Simulation summary

According to LAK, Y₃Ni₂Ag₃ intermetallic in No. 189 ((0001)-plane biaxial strain: +2%) (remark: doubtful: the average over energy may be far from the value at the Fermi level itself, and can even change the other way) has a DOS near EF (about ±0.2 eV) of 0.727 states/eV per atom.
According to r²SCAN, TaSi₃C₄ in No. 38 (6 GPa) has a cell volume per atom of 11.1 Å³ per atom.
At the r²SCAN level, Sn5Si8C in R3m shows a cell volume per atom of 23.6 Å³ per atom.
At the PBEsol+SOC level, ScZr₂Au₃Al₃ intermetallic in No. 38 shows a heat of formation of -0.76 eV per atom.
According to BEEF-vdW, Fe₈InGaAl₆ intermetallic in No. 69 (non-spin-polarized) has a DOS near EF (about ±0.4 eV) of 1.462 states/eV per atom.
According to PET-OMAD-S (machine-learned potential), YLuC₃N₆ in No. 8 (remark: without LO-TO splitting) has a top zone-centre optical mode of 2085 cm⁻¹.
According to GAM, potassium nickel lead oxide (K₂NiPbO₄) in No. 10 (spin-polarized, FM) (remark: doubtful: it includes the strain energy of another functional's geometry) has a heat of formation of -0.85 eV per atom.
According to r²SCAN, barium nickel phosphide (Ba₂NiP₂) in No. 139 has a unit-cell edge length a of 4.634 Å, a c lattice constant of 14.88 Å, a mass per unit volume of 4.109 g/cm3, an average nearest-neighbor distance of 2.560 Å, a minimum first-shell distance around P of 2.108 Å and a maximum first-shell bond length around phosphorus of 2.108 Å.